Calculated properties

La3Cu3Sb4 (I-43d), Te on Sb's site / HSE06 / transition level above valence band (+1/0): 0.54 eV / transition level below conduction band (+1/0): 0.00 eV
Mg2InPN4 (Pmn21), Mg vacancy / r2SCAN with HSE06 band edges / emission width at 300 K (electron capture at charge -1): 0.59 eV
Sr<sub>2</sub>Si<sub>2</sub>Se<sub>5</sub> (#14), vacancy on the Sr sublattice, 4e site (0.02, 0.16, 0.47) / r2SCAN+rVV10 with HSE06 band edges (remark: further charges may be stable) / zero phonon line (electron capture at charge +1): 2.23 eV / relaxation energy (electron capture at charge +1): 0.67 eV / mean phonon energy (electron capture at charge +1): 20 meV / lower bound on the Huang Rhys factor (electron capture at charge +1): 33.2 / classical barrier to nonradiative capture (electron capture at charge +1): 0.92 eV / emission peak if radiative (electron capture at charge +1): 1.57 eV
ZnCdSeS (#156), (10-10) surface plane, top layer CdSe, then ZnS, from the bulk band edges / r2SCAN / ionization energy: 6.0 eV
Ru2HfSi (Fm-3m), (111) surface, ending in half a plane of Hf over Ru / r2SCAN / outer atoms move out from slab middle (Hf): -0.12 Å
rock-salt MgSe (#225), substitutional As impurity at the Se site / HSE06 / transition level above valence band (+3/+1): 0.37 eV / transition level below conduction band (+3/+1): 2.29 eV / transition level above valence band (+1/0): 0.60 eV / transition level below conduction band (+1/0): 2.06 eV / transition level above valence band (0/-1): 0.89 eV / transition level below conduction band (0/-1): 1.77 eV
A-type Y<sub>2</sub>O<sub>3</sub> (#164), (0001) surface plane, top layer O, then Y, from the bulk band edges / r2SCAN / electron affinity: 1.8 eV; vs measured: Y2O3 (Ia-3): electron affinity = 1.84 eV
TaBa<sub>3</sub>As<sub>3</sub>O (#62), (011) surface plane, top layer BaAs, then BaAs and TaO / r2SCAN+rVV10 / outer atoms move out from slab middle (Ba): -0.28 Å / outer atoms move out from slab middle (As): 0.02 Å